Computed values

Calculations on the gas-phase ligand exchange Rh(CH2CHCH2)(CO)2 + SiH3N(CH3)2 → Rh(N(CH3)2)(CO)2 + SiH3CH2CHCH2 with PW6B95-D3(BJ)//ωB97X-D3(BJ) (remark: not checked against measurements) yield a Δ$_{r}$H(298 K) of 144.1 kJ/mol.
With ωB97M-V//ωB97X-D3(BJ), we obtain for the gas-phase reaction HfCpCl3 + Si(OH)(NH2)3 → Hf(OSi(NH2)3)CpCl2 + HCl (second reactant: a molecular model of a silanol on nitride; surface modeled: silicon nitride) (remark: not checked against measurements) a Δ$_{r}$H(298 K) of -8.1 kJ/mol, a Gibbs free energy change for the reaction at 100 °C and 1 bar of 10.9 kJ/mol, a Gibbs free energy change for the reaction at 200 °C and 1 bar of 17.0 kJ/mol, a Gibbs free energy change for the reaction at 300 °C and 1 bar of 23.1 kJ/mol and a Gibbs free energy change for the reaction at 400 °C and 1 bar of 29.4 kJ/mol.